First-principles data

When the (001) facet of SnS (tin monosulfide) (P2₁2₁2₁) (t_film = 8.3 Å) is calculated with HSE06 (remark: doubtful: the cells may differ in a second way, such as a distortion that only some of them made, so their differences needn't come from the stated change), the E_vac − E_VBM is 5.32 eV. As measured, SnS (Pnma) has an ionisation energy of 4.71 eV (single crystal, 300 K, XPS).
We ran HISS+SOC on zinc-blende BePo (F-43m) and found that its computed minimum direct band gap is 2.054 eV.
We ran PBEsol+D3(BJ) on K₂Rb₃AuO₂Te (Pmm2) (remark: doubtful) and found that its conduction-band effective mass is 0.94 m_0.
When PtPd2Al (I4/mcm) is calculated with PET-OMAD-S (machine-learned potential) (remark: without LO-TO splitting), the maximum zone-center phonon frequency (no LO-TO splitting) is 288 cm⁻¹.
When EuCo2P2 (I4/mmm) is calculated with r2SCAN (remark: doubtful: it relaxed to a cell whose proportions differ from the given one's by over 8%), the net spin moment is 1.64 μB/atom.
When CaAuBi₂ (P4/nmm) is calculated with r2SCAN, the unit-cell parameter a is 4.697 Å and the c is 9.745 Å.
When MgSn₄Se₅ (C2/m) is calculated with r²SCAN+rVV10 (remark: doubtful: it includes the strain energy of another functional's geometry), the heat of formation is -0.62 eV atom⁻¹.
We ran MACE-MPA-0 (machine-learned potential) on Ti₂Co₃Ga (P-3m1) and found that its elastic tensor component C44 is 57.81 GPa, its Poisson's ratio (Voigt–Reuss–Hill average) is 0.330, its isotropic aggregate VP is 5.970 km/s, its polycrystalline transverse sound velocity is 3.005 km/s and its Debye temperature ΘD from the average sound velocity is 430.8 K.